transition-state theory on optB88-vdW//r2SCAN+rVV10 (no better than guessing on published processes) predicts that the initial uptake of tricarbonyl(trimethylenemethane)ruthenium after the inhibitor butylphosphonic acid (100 Pa; a full layer wherever it stays) on pair of bare Ru(0001) and, as its reference, amorphous TiO2 with 4.1 OH/nm² (partial pressure of the precursor: 10 Pa) (remark: r2SCAN+rVV10 missed its lab check on sticking probabilities; first steps on ideal surfaces, not a film's selectivity; one patch of a glass that a learned potential made; this approach missed its lab check on selectivity; uptake on Ru(0001) is rough; uptake on TiO2 may be too high) has a log10 of the uptake selectivity for Ru(0001) over TiO2 (ratio of rates) at 150 °C of -50.2 and a log10 of the uptake selectivity for Ru(0001) over TiO2 (ratio of rates) at 250 °C of -40.6.